First-principles data

[PBEsol] Al self-diffusion along the Σ11 (332)[1-10] symmetric tilt grain boundary in fcc Al (remark: the same calculation in r2SCAN missed its lab check; may depend on the cell's width): migration barrier of the Al self-interstitial (along [11-3]) = 0.77 eV